Computed values

1. SnO2 (P3221, no. 154): PBEsol+D3 total energy with respect to the P6422 structure -181.0 meV atom⁻¹